Crystal, Functional, Remark, Branch-point energy relative to the valence band maximum [eV]
manganese metagermanate ilmenite, an estimate of the branch point (r2SCAN+U+rVV10), by a rule for s and p bands, 1.52